Computed values

* KHBr<sub>2</sub> (R-3m), -1.2% uniaxial strain along [1-100]: PET-OMat-S (machine-learned potential) elastic strain energy 0.103 meV atom⁻¹, uniaxial stress (+ tensile, − compressive) -0.073 GPa
* CoPt7 (Fm-3m): SOGGA lowest zone-center optical phonon frequency (negative if imaginary) 79.91 cm-1
* infinite-layer SrCuO<sub>2</sub>, +2.25% uniaxial strain along [100], other dimensions held: r²SCAN+D3(BJ) D(E) averaged from about 0.2 eV below to about 0.2 eV above E<sub>F</sub> 0.179 states/eV per atom, average v<sub>F</sub> 6.781 10⁵ m/s
* AlB<sub>4</sub>N<sub>4</sub>P (R3m), +2.4% shear strain between [11-20] and [1-100]: DFT (PBEsol) (remark: without LO-TO splitting) top zone-centre optical mode 1110 cm-1
* Mg4SeTe3 (I-42m), +1.6% biaxial strain in the (001) plane, other dimensions held: PET-OMat-S+D3(BJ) (machine-learned potential) elastic strain energy 3.917 meV atom⁻¹, ⟨σ<sub>∥</sub>⟩ (tension positive) 1.225 GPa
* ordered SnS<sub>1.5</sub>Se<sub>0.5</sub> (Ima2), -3% biaxial strain in the (001) plane: DFT (PBEsol) volume per atom 22.9 Å^3/atom
* TiIr (Pnma): optB88-vdW D(E) averaged from about 0.2 eV below to about 0.2 eV above E<sub>F</sub> 0.870 states/eV per atom
* LiAuO2 (Cmcm): DFT (PBEsol) E<sub>f</sub> -0.79 eV atom⁻¹